Pb<sub>2</sub>SeTe (No. 123), under uniaxial strain of +0.75% in the [110] direction | PET-OMAD-S (machine-learned potential) (remark: without LO-TO splitting) | top zone-centre optical mode 83 cm^-1